Simulation summary

| Crystal | Symmetry | Case | Theory | Remark | Calculated E_gap [eV] | lab value |
|---|---|---|---|---|---|---|
| Sr4GeBr4 | P-43m | - | LDA | doubtful: the gap is so narrow that the bands may be crossed or inverted | 0.0 | - |
| Ta2O5 (tantalum oxide) | No. 12 | - | LDA | - | 2.0 | Ta2O5 (phase not stated): band gap = 3.9 eV |
| Ba2SrTi3O9 (barium strontium titanium oxide) | No. 99 | +1.6% equibiaxial strain in (001), other strain components zero | vdW-DF | - | 1.9 | - |
| InAl2N3 (indium aluminum nitride) | No. 156 | - | GW (G0W0 from PBE) | - | 2.3 | - |
| KGaSiO4 | No. 173 | - | HSE06 | - | 5.8 | - |
| CuPt-ordered Ga0.5Al0.5As | - | - | HSE06 | - | 1.5 | - |
| Al2GaP2As | P3m1 | - | TASK | - | 2.1 | - |
| α-quartz-type GaAsO4 | - | biaxially strained by -3% in the (11-20) plane | PBE0@PBE | - | 5.7 | - |
| WMoO6 | P4/nmm | - | HSE06@PBE | - | 1.8 | - |
| Pb3STe2 | No. 139 | biaxially strained by -1.6% in the (001) plane | HSE03 | - | 0.4 | - |
| VSnS4 (vanadium tin sulfide) | - | sheet, lattice parameters set to NbSnS4 values | r2SCAN | - | 0.0 | - |
| monoclinic WO3 | P21/c | +1% biaxial strain in the (001) plane | HSE06@PBE | - | 2.9 | unstrained WO3 (P21/c): band gap = 2.8 eV (approximate) |
| PtGaAl | R-3m | - | RPBE | - | 0.0 | - |
| Ba2SnPbO6 (barium tin lead oxide) | No. 123 | biaxially strained by -1% in the (100) plane | PBE | - | 0.0 | - |
| MoReS2Se2 | No. 187 | +1.5% equibiaxial strain in (0001), other strain components zero | r2SCAN+rVV10 | - | 0.0 | - |
| RbAu3Se2 (rubidium gold selenide) | No. 164 | - | r2SCAN | - | 1.8 | - |